Simulation summary

GePtS2Se2 (space group P3m1) / PBE+D3(BJ) / computed band gap E_g: 0.0 eV